Computed values

| crystal | space group | system | lab value | functional | remark | result |
|---|---|---|---|---|---|---|
| RhPt$_{8}$Pd$_{2}$ | C2/m, No. 12 | (001)-oriented surface, 11.9 Å thick layer | - | r2SCAN+D3(BJ)-ATM | - | work function 5.11 eV |
| SnZnSe2 | P63mc | neutral Se vacancy (next to 3 Sn), 32-atom cell, from the pure elements | - | PET-MAD-S 1.6+D3(BJ) (machine-learned potential) | - | formation energy 2.06 eV |
| Al3N2As | P63mc | neutral H interstitial, 48-atom cell | - | PBEsol | - | density of states within about 0.4 eV of the Fermi level 0.107 states/eV per atom |
| USb | Fm-3m | (110) surface, 8.6 Å film | bulk USb (NaCl type, Fm-3m): band gap 0 eV (metallic, no gap) | LDA | - | calculated band gap 0.00 eV |
| Co$_{2}$PdAl$_{3}$ | P4/mmm, No. 123 | - | - | PBEsol | - | density of states within about 0.4 eV of the Fermi level 0.441 states/eV per atom |
| Ba$_{2}$OHI | - | (100) slab, film thickness ~12 Å, plane indexed on the ordered lattice, Pb replacing the outermost Ba atoms | - | HSE06 | - | electron affinity 2.04 eV |
| RuCo$_{2}$Al | Fm$\bar{3}$m, No. 225 | (110)-oriented surface, 4.1 Å thick layer | - | r²SCAN | doubtful | surface energy 2.32 J/m² |
| Au3In3Sn2 | Pmm2 | - | - | WC | - | calculated band gap 0.00 eV |